Simulation summary

Calculations on F6InRh [C2/m, No. 12] with r2SCAN-L (remark: doubtful) yield an effective mass of electrons of 2.07 mₑ. With r²SCAN, we obtain for AcCsSSe [R3m, No. 160] an effective mass of electrons of 0.58 mₑ.